Simulation summary

Compound  Symmetry  Case  Theory  Result
MoAg  No. 65  -  DFT-PBE  volume 16.5 Å³ per atom
CrMn2Ni3P3  Amm2  -  PET-OMat-S (machine-learned potential)  bulk modulus 142 GPa
Fe2NiAs2O8  No. 14  -  PBE+U  net moment 0.00 μB per atom
trigonal GST-147  -  -0.8% biaxial strain parallel to (0001)  rVV10  energy relative to the unstrained cell 0.901 meV/atom; mean in-plane stress, positive in tension -0.549 GPa